Within PBEsol, hexagonal chromium disilicide (0001) (8.5 Å thin film) (remark: doubtful: it includes the strain energy of another functional's geometry) is found to have a surface energy of 2.17 J/m².